Computed values

Q: What does r2SCAN with HSE06 band edges give for the AuGa2/c-BN(110) contact (remark: this method failed its lab check)?
A: The electron barrier is 2.36 eV and the hole barrier is 3.42 eV.